At the PBEsol level, a 2D sheet of Al6TeSe3S2 (on the lattice of Ga6TeSe3S2) shows an average nearest-neighbor distance of 2.419 Å, a distance between the outermost atomic planes of 4.970 Å and a ⟨d⟩ from the Al site to its 4 NNs of 2.479 Å.
At the PBEsol level, In3GaAl2P6 [P3m1, No. 156] (+1.12% shear strain between [11-20] and [0001]) shows an average nearest-neighbor distance of 2.424 Å, a d_min(Al–first shell) of 2.354 Å and a longest Al bond length in the first coordination shell of 2.426 Å.
At the PBE level, Mo2CoNiP2 [P-62m, No. 189] (+4.5% shear strain between [0001] and [1-100]) shows an average nearest-neighbor distance of 2.279 Å, a d_min(Co–first shell) of 2.190 Å and a longest Co bond length in the first coordination shell of 2.875 Å.
At the PBEsol level, In6AlAs7 [I-4m2, No. 119] (-4.5% uniaxial strain along [110], other dimensions held) shows an average nearest-neighbor distance of 2.561 Å, a d_min(As–first shell) of 2.457 Å and a longest As bond length in the first coordination shell of 2.598 Å.
At the PBEsol level, GaAlPSb [Pmm2, No. 25] (+2.25% shear strain between [010] and [001]) shows an average nearest-neighbor distance of 2.455 Å, a d_min(Sb–first shell) of 2.585 Å and a longest Sb bond length in the first coordination shell of 2.616 Å.
At the PBE level, AlWN2 [Imm2, No. 44] (on the lattice of VWN2) shows an average nearest-neighbor distance of 2.120 Å and a ⟨d⟩ from the Al site to its 6 NNs of 2.142 Å.
At the PBE level, alpha-magnesium antimonide (on the lattice of Mg3Bi2) shows an average nearest-neighbor distance of 2.966 Å and a ⟨d⟩ from the Sb site to its 7 NNs of 3.049 Å.
At the r2SCAN level, a sheet of Ga4Se3Te3 (on the lattice of Sb4Se3Te3) shows an average nearest-neighbor distance of 2.549 Å, a distance between the outermost atomic planes of 7.505 Å and a ⟨d⟩ from the Ga site to its 6 NNs of 2.881 Å.
According to PBE, BaZrS2 [R-3m, No. 166] (+2.25% uniaxial strain along [1-100], other dimensions held) has an average nearest-neighbor distance of 2.784 Å, a d_min(S–first shell) of 2.675 Å and a longest S bond length in the first coordination shell of 2.704 Å.
At the PBE level, Na2SeO4 (sodium selenate) [Fddd, No. 70] (+2.4% uniaxial strain along [001], other dimensions held) shows an average nearest-neighbor distance of 1.893 Å, a d_min(O–first shell) of 1.678 Å and a longest O bond length in the first coordination shell of 1.678 Å.
According to PBE, Li3In [Fm-3m, No. 225] (+3% uniaxial strain along [110], other dimensions held) has an average nearest-neighbor distance of 2.875 Å, a d_min(In–first shell) of 2.883 Å and a longest In bond length in the first coordination shell of 2.930 Å.
According to PBEsol, NiZn [Pm-3m] (on the lattice of AgZn) has an average nearest-neighbor distance of 2.698 Å and a ⟨d⟩ from the Ni site to its 8 NNs of 2.698 Å.
At the rev-vdW-DF2 level, MoVTe4 [P-6m2, No. 187] (+1.5% biaxial strain in the (0001) plane, other dimensions held) shows an average nearest-neighbor distance of 2.730 Å, a d_min(Te–first shell) of 2.712 Å and a longest Te bond length in the first coordination shell of 2.747 Å.
According to PBEsol, CuHfF6 [P-1, No. 2] (+3% shear strain between [100] and [010]) has an average nearest-neighbor distance of 1.977 Å, a d_min(F–first shell) of 1.954 Å and a longest F bond length in the first coordination shell of 2.050 Å.
According to PBEsol, a 2D sheet of NiCrS2Br2 has an average nearest-neighbor distance of 2.333 Å, a distance between the outermost atomic planes of 5.420 Å, a lattice parameter a of 3.399 Å, a lattice parameter b of 4.635 Å and a ⟨d⟩ from the Ni site to its 6 NNs of 2.324 Å.
At the PBE level, AlN (aluminum nitride) (+1.2% shear strain between [0001] and [1-100]) shows an average nearest-neighbor distance of 1.900 Å, a d_min(N–first shell) of 1.899 Å and a longest N bond length in the first coordination shell of 1.914 Å.
At the PBE level, Ta2Nb4C3 [P-3m1, No. 164] (+1.5% uniaxial strain along [1-100], other dimensions held) shows an average nearest-neighbor distance of 2.199 Å, a d_min(Ta–first shell) of 2.197 Å and a longest Ta bond length in the first coordination shell of 2.214 Å.
According to PBE, Ni3Fe [C2/m, No. 12] (+1% biaxial strain in the (001) plane, other dimensions held) has an average nearest-neighbor distance of 2.508 Å, a d_min(Fe–first shell) of 2.515 Å and a longest Fe bond length in the first coordination shell of 2.528 Å.
According to r2SCAN, a 2D sheet of ZnTeMoO6 has an average nearest-neighbor distance of 1.851 Å, a distance between the outermost atomic planes of 7.613 Å, a lattice parameter a of 5.138 Å and a ⟨d⟩ from the Zn site to its 4 NNs of 2.076 Å.
According to PBE, Ni6SnGeSi [P-6] (on the lattice of Pt6SnGeSi) has an average nearest-neighbor distance of 2.466 Å and a mean distance between the Ni site and its first-shell neighbors of 2.809 Å.
According to PBE, hollandite-type KIr4O8 [I4/m, No. 87] (-3% biaxial strain in the (001) plane, other dimensions held) has an average nearest-neighbor distance of 2.050 Å, a d_min(Ir–first shell) of 1.945 Å and a longest Ir bond length in the first coordination shell of 2.072 Å.
At the PBEsol level, MnFeNi [I4mm] (+1.5% biaxial strain in the (001) plane, other dimensions held) (remark: doubtful) shows an average nearest-neighbor distance of 2.453 Å, a d_min(Ni–first shell) of 2.468 Å and a longest Ni bond length in the first coordination shell of 2.499 Å.
At the r2SCAN level, Sn2STe [P4/mmm, No. 123] (on the lattice of Ge2STe) shows an average nearest-neighbor distance of 2.861 Å and a ⟨d⟩ from the Sn site to its 6 NNs of 2.861 Å.
At the PBE level, Fe3In [Pm-3m, No. 221] (on the lattice of Pt3In) shows an average nearest-neighbor distance of 2.863 Å and a ⟨d⟩ from the Fe site to its 12 NNs of 2.863 Å.